First-principles data

Formula & Space group & Case & Theory & Remark & Result \\
\hline
AsSe₂ & #12 & 2D form, 2 layers & rVV10 & - & calculated smallest valence-to-conduction band gap at the same k-point 0.943 eV \\
LaMn₆Sn₄Ge₂ (101̄1) surface & #191 & 4.1 Å film & LDA & - & D(E) averaged from about 0.2 eV below to about 0.2 eV above EF 0.932 states/eV per atom; spin polarization around the Fermi energy -20.56 %; maximum atom-resolved spin moment 3.732 μB \\
ZrSnS₄ & #26 & 2D form, 1 layer & LAK & doubtful: it includes the strain energy of another functional's geometry & ΔHf -1.07 eV atom⁻¹ \\
LuMoO4Cl & P-1 & (001) surface, 13.0 Å film & r²SCAN+SOC & - & E_surf 0.42 J m⁻² \\